Formula, Case, Theory, Remark, Result
O at the Σ9 (221)[1-10] symmetric tilt grain boundary in fcc Rh, 1.15 solute atoms per nm², r2SCAN, this method missed its lab check, "segregation energy at the most stable site, relative to the most stable site in bulk Rh (negative = bound) -0.99 eV"
diffusion of H along the coincidence interface between Rh(111) and Ti-terminated TiN(111), "near-coincidence 16:13 cell, rotated through 13.9°, TiN layer under -0.4% and -0.4% in-plane strain", PBEsol, the same calculation in r2SCAN missed its lab check; an idealized interface, solute segregation energy from the preferred site in bulk rhodium (negative for binding) -0.32 eV
C diffusion along the coincidence interface of Rh(111) with Si-terminated 3C-SiC(111), "matched at 4:3 surface cells, rotated by 30°, SiC strained by 0.7% and 0.7%", r2SCAN, this method missed its lab check; an idealized interface, solute segregation energy from the preferred site in bulk rhodium (negative for binding) -0.39 eV